Simulation summary

[scalar-relativistic r2SCAN] free pair of neutral helium and ruthenium atoms, in the lowest electronic state located: highest occupied orbital energy (0.07 Å apart) = -3.22 eV, highest occupied orbital energy (0.1 Å apart) = -3.02 eV, highest occupied orbital energy (0.125 Å apart) = -4.62 eV, highest occupied orbital energy (0.15 Å apart) = -4.66 eV, highest occupied orbital energy (0.2 Å apart) = -4.00 eV, highest occupied orbital energy (0.25 Å apart) = -4.74 eV
[HSE06 ΔSCF] amorphous SiO2 film on amorphous InGaZnO4, O atom (bonded to 1 Ga at 1.97 Å, 2 Zn at 1.98 to 1.99 Å and 1 In at 2.07 Å; 1.0 Å into the amorphous InGaZnO4 from the interface) in a stack (remark: atoms' shifts narrowly missed their lab check; one small model of the interface): core-level O 1s binding-energy shift (relative to the mean line inside the amorphous InGaZnO4) = 0.03 eV
[HSE] rhombohedral germanium telluride, beryllium replacing germanium: distance from the Be atom to its nearest neighbour, Te (charge 0) = 2.39 Å, displacement of the Be atom from the lattice site (charge 0) = 0.98 Å
[r2SCAN ΔSCF] a-InGaZnO4, O atom (of a hydroxyl; neighbours Zn at 2.04 Å (which has 3 O), Ga at 2.06 Å (5 O), Ga at 2.20 Å (5 O); H at 0.977 Å; 0.98 Å from the defect) at interstitial H (charge -1; as a hydroxyl; nearest metals Ga at 2.2 Å, Zn at 2.4 Å, Ga at 2.4 Å, In at 2.9 Å and Ga at 3.0 Å) (remark: a learned potential made the glass; metals trap two of the electrons, and in HSE06 such forms are almost never as stable as charge +1; includes a lasting rearrangement of the glass; without the cell's charged background, about 0.2 eV higher per unit of positive charge): core-level O 1s binding-energy shift (relative to its element's mean in the defect-free film) = 0.89 eV
[PBE0-D3(BJ)] gaseous [ScBr3]2: dipole moment = 0.01 D, HOMO energy = -8.64 eV, theoretical HOMO-LUMO gap = 5.14 eV, zero-point energy = 16.6 kJ/mol, standard entropy at 298 K = 538 J/(mol K), harmonic wavenumber of the strongest infrared band = 321 cm-1
[ωB97M-V/SMD//B3LYP-D4 with no outer waters] the aqueous equilibrium [Ga(H2O)6]³⁺ + C4H5NO4²⁻ ⇌ [Ga(C4H5NO4)(H2O)3]⁺ + 3 H2O, ligand, in any protonation state: L-aspartate (remark: this method missed its lab check; the method's mean absolute error on like measurements is 8.1 log units): log10 of the binding constant at 25 °C = 33.8, standard Gibbs energy of reaction at 25 °C = -192.7 kJ/mol
[PBEsol ΔSCF on r2SCAN+rVV10 geometries] α-cristobalite SiO2(101) slab terminated by 2.4 Me3SiO and 2.4 OH groups per nm² of surface, O atom (in O4Ru; bonded to Ru, and to C of the surface) of reacted RuO4 (turned into CH3O4Ru (with CH3 from the slab, on Si)), areal coverage of 0.61 per square nanometer (remark: not checked against measurements; one of several forms of this termination; other products may be lower; less sure, as electrons probably drifted into a level that the hole pulls down): core-level O 1s binding-energy shift (relative to O bonded to Ru in gaseous RuO4) = -1.92 eV
[detailed balance with unit sticking on rev-vdW-DF2] Al(CH2CHCH2)Cl2 adsorbed on Al/Rh-terminated RhAl(110) (remark: this method missed its lab check on binding energies): log10 of the desorption rate constant in s⁻¹ (200 °C) = -7.6, log10 of the desorption rate constant in s⁻¹ (300 °C) = -3.0, log10 of the desorption rate constant in s⁻¹ (400 °C) = 0.2